Computed values

[r²SCAN] CrRh2Te4 in C2/m: Rh–Te nearest-neighbor distance = 2.65 Å, Cr–Te nearest-neighbor distance = 2.79 Å
[r²SCAN+U] gadolinium chromate(V) (GdCrO4) in I4122, tetragonal: Cr–O nearest-neighbor distance = 1.70 Å, Gd–O nearest-neighbor distance = 2.35 Å
[r²SCAN] K2Pb2O3 in I213, cubic: Pb–O nearest-neighbor distance = 2.18 Å, K–O nearest-neighbor distance = 2.83 Å
[r²SCAN] BiMgO3 in R3, rhombohedral: Mg–O nearest-neighbor distance = 2.04 Å, Bi–O nearest-neighbor distance = 2.10 Å
[r²SCAN+U] AlWO4 in Cmmm: Al–O nearest-neighbor distance = 1.88 Å, W–O nearest-neighbor distance = 1.91 Å
[r²SCAN+rVV10] cesium magnesium bromide (CsMgBr3) in P63/mmc, hexagonal: Mg–Br nearest-neighbor distance = 2.66 Å, Cs–Br nearest-neighbor distance = 3.78 Å
[r²SCAN] Cs2Co3S4 in Ibam, orthorhombic: Co–S nearest-neighbor distance = 2.30 Å, Cs–S nearest-neighbor distance = 3.56 Å
[r²SCAN+rVV10] molybdenum ditelluride (MoTe2) in P-6m2, hexagonal: Mo–Te nearest-neighbor distance = 2.72 Å
[r²SCAN] laurionite-type strontium hydroxide iodide: O–H nearest-neighbor distance = 0.96 Å, Sr–O nearest-neighbor distance = 2.46 Å, H–I nearest-neighbor distance = 3.05 Å
[r²SCAN] CeP5 in P21/m, monoclinic: distance between nearest phosphorus atoms = 2.17 Å, Ce–P nearest-neighbor distance = 3.01 Å
[r²SCAN] SrAu2(SO4)4 in Fddd, orthorhombic: S–O nearest-neighbor distance = 1.44 Å, Au–O nearest-neighbor distance = 2.00 Å, Sr–O nearest-neighbor distance = 2.49 Å
[r²SCAN] CaMo2O7 in P21, monoclinic: Mo–O nearest-neighbor distance = 1.70 Å, Ca–O nearest-neighbor distance = 2.27 Å
[r²SCAN+rVV10] Tl2MnHf2Se6 in C2/m, monoclinic: Hf–Se nearest-neighbor distance = 2.67 Å, Mn–Se nearest-neighbor distance = 2.71 Å, Tl–Se nearest-neighbor distance = 3.23 Å
[r²SCAN] rubidium aluminate (RbAlO2) in Fd-3m, cubic: Al–O nearest-neighbor distance = 1.74 Å, Rb–O nearest-neighbor distance = 3.33 Å
[r²SCAN] ordered BaZr0.5Ti0.5O3 in Fm-3m, cubic: Ti–O nearest-neighbor distance = 1.99 Å, Zr–O nearest-neighbor distance = 2.11 Å, Ba–O nearest-neighbor distance = 2.90 Å
[r²SCAN] HgZnS2 in Pmn21: Zn–S nearest-neighbor distance = 2.32 Å, Hg–S nearest-neighbor distance = 2.54 Å
[r²SCAN+U] rutile chromium dioxide in P42/mnm, tetragonal: Cr–O nearest-neighbor distance = 1.89 Å
[r²SCAN] K2Cd2O3 in P21/c, monoclinic: Cd–O nearest-neighbor distance = 2.15 Å, K–O nearest-neighbor distance = 2.68 Å
[r²SCAN] Nd5As2O10Cl in C2/m: As–O nearest-neighbor distance = 1.76 Å, Nd–O nearest-neighbor distance = 2.30 Å, O–Cl nearest-neighbor distance = 3.26 Å
[r²SCAN] AgMnSnS4 in Imma, orthorhombic: Mn–S nearest-neighbor distance = 2.41 Å, Ag–S nearest-neighbor distance = 2.47 Å, Sn–S nearest-neighbor distance = 2.54 Å
[r²SCAN] BaNd2MnS5 in I4/mcm, tetragonal: Mn–S nearest-neighbor distance = 2.33 Å, Nd–S nearest-neighbor distance = 2.79 Å, Ba–S nearest-neighbor distance = 3.41 Å
[r²SCAN+U] Co10Ge3O16 in R-3m, rhombohedral: Ge–O nearest-neighbor distance = 1.78 Å, Co–O nearest-neighbor distance = 2.08 Å
[r²SCAN] Y2VO4(AsO4) in I-4m2, tetragonal: As–O nearest-neighbor distance = 1.69 Å, V–O nearest-neighbor distance = 1.71 Å, Y–O nearest-neighbor distance = 2.29 Å
[r²SCAN] Ba3Tm4O9 in R32, rhombohedral: Tm–O nearest-neighbor distance = 2.17 Å, Ba–O nearest-neighbor distance = 2.69 Å